First-principles data

Compound  Space group  Case  Theory  Formation energy [eV per atom]  measured
Sn2GeAs4  Pc  -  r²SCAN+rVV10  -0.03  -
CaHfO  Pmmn  no spin  DFT-r2SCAN  -2.08  -
ZrTaB2  Pmn21  no spin  DFT-r2SCAN  -0.81  -
Cr2ZnGe  Cmcm  -  DFT-r2SCAN  -0.03  -
NiHf2O6  P-1  -  r²SCAN+U  -2.73  -
KBaAlO3  Cc  -  DFT-r2SCAN  -2.66  -
CoAl4  Cmmm  -  DFT-r2SCAN  -0.23  CoAl4 (γ): formation enthalpy -161 kJ/mol
Fe4Ge3  R-3m  -  DFT-r2SCAN  0.06  -
SrAlSbO4  P2_1/c  -  DFT-r2SCAN  -2.53  -
Ni3TlPbS2  R-3m  -  DFT-r2SCAN  -0.36  -
ScMn3P3  P-31m  -  r²SCAN+rVV10  -0.81  -
PdHf2O6  P42/mnm  -  DFT-r2SCAN  -2.60  -